Computed values

DFT-r2SCAN run on MnCo₂Sn (space group P4/mmm) finished: K0 = 151 GPa
DFT-PBEsol run on ordered Rb₀.₅K₀.₅O (space group Aem2), 1 + 1 superlattice finished: K0 = 34 GPa
MACE-MPA-0 (machine-learned potential) run on LuVCo4 (space group F-43m) finished: K0 = 106 GPa
PET-OMat-S (machine-learned potential) run on ordered TiNiSi₀.₅Ge₀.₅ (space group P2₁/m), 2 + 2 superlattice finished: K0 = 160 GPa
rigid-ion Morse (force field) run on Sr2SiGeO6 (space group P4/mmm), 1 + 1 superlattice finished: K0 = 208 GPa
DFT-HSE06 run on AgGaSe₂ (space group P-4m2) finished: K0 = 55 GPa [lab value: AgGaSe2 (chalcopyrite, I-42d): bulk modulus 54.8 GPa]
PET-MAD-S 1.6 (machine-learned potential) run on ordered Ba₀.₅Sr₀.₅CuGe₂ (space group C2/m), 2 + 2 superlattice finished: K0 = 66 GPa
PET-MAD-S 1.6 (machine-learned potential) run on AgAuIn₄ (space group P4/nbm), 1 + 1 superlattice finished: K0 = 55 GPa
DFT-PBEsol run on RbCs₂Cu₃P₂ (space group R-3m) finished: K0 = 24 GPa
PET-MAD-S 1.6 (machine-learned potential) run on Cd₂HgSe₂Te (space group Imm2) finished: K0 = 44 GPa
SevenNet-0 (machine-learned potential) run on V₃Cr₃Au₂ (space group R32), 1 + 1 superlattice finished: K0 = 183 GPa
MACE-MPA-0 (machine-learned potential) run on Mg₄Ag₆InHg (space group P2₁/m), 2 + 2 superlattice finished: K0 = 62 GPa
DFT-r2SCAN run on wurtzite MgS (space group P63mc) finished: K0 = 60 GPa [lab value: MgS (Fm-3m): bulk modulus 78.9 GPa]
EAM (force field) run on Mo₂Pd₃Au₃ (space group Pmmn), 2 + 2 superlattice finished: K0 = 154 GPa
PET-OMat-S (machine-learned potential) run on LiSmTeSe (space group R-3m), 2 + 2 superlattice finished: K0 = 35 GPa
PET-OMat-S (machine-learned potential) run on Ti₂Tc₂NiPdAl₂ (space group P-4m2), 1 + 1 superlattice finished: K0 = 178 GPa
MACE-MPA-0 (machine-learned potential) run on ordered TiSi₀.₅Ge₀.₅ (space group Pmc2₁), 1 + 1 superlattice finished: K0 = 144 GPa
PET-OMat-S (machine-learned potential) run on Ni₂BiSb (space group Amm2) finished: K0 = 93 GPa
SevenNet-l3i5 (machine-learned potential) run on ScFeSiSe (space group C2/m), 2 + 2 superlattice finished: K0 = 93 GPa
PET-OMat-S (machine-learned potential) run on Sr₂SbBr (space group R-3m) finished: K0 = 21 GPa
PET-OMAD-S+D3(BJ) (machine-learned potential) run on Al2SeSBr2 (space group Pm) finished: K0 = 30 GPa
PET-OMAD-S (machine-learned potential) run on InSnCu₂ (space group P-6m2), 1 + 1 superlattice finished: K0 = 84 GPa
PET-OMat-S (machine-learned potential) run on ordered Pd₂Al₁.₅Ga₁.₅ (space group P2/m), 1 + 1 superlattice finished: K0 = 113 GPa
SevenNet-0 (machine-learned potential) run on BaNiPdGa (space group P2/m), 1 + 1 superlattice finished: K0 = 53 GPa